Relaxed structures from a DFT study of N on B's site next to interstitial H in BN (P63/mmc); at the measured lattice

They can include metastable forms, forms that only their symmetry keeps from distorting, and reference structures, such as a clean host or a free molecule. Many lattices were held, and may come from another functional. Learned potentials proposed many of the starting structures, and made any amorphous part.

A supercell with the defect (83 B, 1 H and 85 N atoms, charge -2, net moment 1 μB), relaxed in HSE06:
169
Lattice="-8.764 6.5056 -6.661 -8.764 6.5056 6.661 8.764 6.5056 -6.661" pbc="T T T"
N -0.048 11.556 -11.653
B -1.294 12.273 -11.642
N -1.301 13.72 -11.624
B -6.248 9.407 -8.301
B -3.745 9.407 -8.323
B -1.241 9.408 -8.329
B 1.264 9.406 -8.331
B 3.764 9.391 -8.335
N -4.996 10.131 -8.318
N -2.495 10.131 -8.323
N 0.007 10.131 -8.326
N 2.509 10.131 -8.309
B -4.997 11.578 -8.313
B -2.494 11.578 -8.311
B 0.009 11.575 -8.319
N -6.247 12.3 -8.322
N -3.746 12.301 -8.305
N -1.244 12.3 -8.311
B -6.247 13.748 -8.312
B -1.245 13.747 -8.304
B -3.748 13.75 -8.303
N -4.998 14.467 -8.319
N -2.494 14.468 -8.307
B -4.999 15.913 -8.287
N -6.252 16.637 -8.329
N 6.293 7.97 -8.1
H -5.567 14.333 -5.16
N -5.051 15.948 -5.212
N -3.793 5.084 -5.075
N -1.288 5.065 -5.068
B -2.549 5.781 -5.054
N -5.069 11.528 -5.052
B -6.329 12.284 -5.055
N -6.396 13.684 -5.119
B -7.586 14.442 -5.065
N -7.563 15.893 -5.066
B -6.255 16.613 -5.104
N 3.713 5.049 -4.996
N 6.213 5.048 -4.986
N -6.312 5.077 -5.026
N 1.213 5.051 -5.015
B -7.554 5.775 -4.994
B -5.052 5.779 -5.037
B -0.043 5.772 -5.034
B 2.461 5.771 -5.007
B 4.964 5.772 -4.993
N -7.565 7.224 -4.976
N -5.054 7.232 -5.013
N -2.541 7.231 -5.028
N -0.036 7.22 -5.02
N 2.463 7.217 -5.004
N 4.962 7.214 -4.974
B -8.815 7.938 -4.969
B -6.31 7.939 -4.997
B -3.8 7.942 -5.022
B -1.289 7.94 -5.023
B 1.213 7.94 -5.011
B 3.715 7.937 -4.997
B 6.212 7.935 -4.982
N -8.821 9.383 -4.968
N -6.317 9.381 -5.011
N -3.799 9.385 -5.032
N -1.283 9.381 -5.024
N 1.214 9.386 -5.007
N 3.712 9.383 -4.988
B -10.071 10.105 -4.968
B -7.57 10.105 -4.994
B -5.063 10.094 -5.036
B -2.537 10.094 -5.03
B -0.036 10.111 -5.014
B 2.465 10.107 -4.997
N -10.076 11.549 -4.974
N -7.579 11.541 -5.011
N -2.534 11.528 -5.014
N -0.034 11.553 -5.007
B -3.809 12.193 -4.956
B -8.824 12.275 -4.998
B -1.284 12.294 -4.977
N -8.846 13.717 -5.01
B -10.077 14.446 -4.996
N -10.067 15.891 -4.998
B -8.796 16.608 -5.017
N -1.252 13.722 -4.934
N -3.748 13.614 -4.759
B -2.521 14.495 -4.725
N -3.366 14.081 -3.554
B -3.692 13.781 -2.054
N -3.742 12.28 -1.779
B -6.25 5.063 -1.66
N -7.504 5.792 -1.656
N -4.997 5.787 -1.66
B -7.503 7.236 -1.658
B -4.997 7.23 -1.667
B -2.493 7.231 -1.659
B 0.013 7.239 -1.661
N -8.754 7.961 -1.653
N -6.25 7.957 -1.664
N -3.745 7.954 -1.667
N -1.241 7.957 -1.663
N 1.263 7.963 -1.672
B -8.752 9.408 -1.662
B -6.246 9.405 -1.673
B -3.745 9.402 -1.671
B -1.243 9.406 -1.661
B 1.262 9.41 -1.663
N -12.509 10.131 -1.657
N -10.004 10.13 -1.664
N -7.5 10.128 -1.679
N -4.996 10.123 -1.678
N -2.493 10.121 -1.66
N 0.008 10.13 -1.67
B -15.016 11.574 -1.65
B -12.51 11.573 -1.656
B -10.002 11.576 -1.669
B -7.491 11.579 -1.699
B -4.981 11.581 -1.729
B -2.505 11.578 -1.686
N -13.762 12.299 -1.66
N -11.257 12.299 -1.67
N -8.751 12.298 -1.684
N -6.247 12.297 -1.73
B -13.761 13.742 -1.655
B -11.256 13.743 -1.67
B -8.748 13.746 -1.679
B -6.233 13.755 -1.716
N -12.509 14.467 -1.667
N -10.006 14.468 -1.673
N -7.505 14.469 -1.672
N -5.009 14.473 -1.719
B 0.014 2.902 -1.566
N -3.742 3.619 -1.617
N 1.269 3.626 -1.621
B -3.744 5.053 -1.646
B -1.238 5.066 -1.612
B 1.266 5.071 -1.642
N -2.492 5.788 -1.637
N 0.015 5.793 -1.645
B -11.259 9.408 -1.638
B 0.002 11.58 -1.645
N -1.243 12.3 -1.631
N -15.01 14.467 -1.64
B -2.485 2.886 -1.526
N -1.232 3.629 -1.543
B -1.248 13.757 -1.527
N -11.302 9.421 1.547
B -12.599 10.11 1.524
B -10.076 10.113 1.593
N -2.555 2.876 1.697
B -3.803 3.599 1.683
N -6.299 5.046 1.668
N -3.805 5.045 1.684
B -7.549 5.773 1.662
B -5.052 5.77 1.674
B -2.557 5.769 1.683
N -7.537 7.215 1.658
N -5.051 7.216 1.672
N -2.563 7.215 1.678
B -8.795 7.94 1.676
B -6.299 7.941 1.664
B -3.805 7.941 1.673
N -8.799 9.391 1.656
N -6.3 9.387 1.666
N -3.802 9.386 1.671
B -7.559 10.108 1.657
B -5.052 10.11 1.665
B -2.547 10.109 1.668
N -7.502 5.793 5.024
B -7.501 7.239 5.054
N -8.742 7.964 5.119
